Simulation summary

When orthorhombic La2PtGe in Amm2, orthorhombic is calculated with phonons alone in PBEsol, at 300 K, the 300 K mean free path of conduction electrons is 4.9 nm.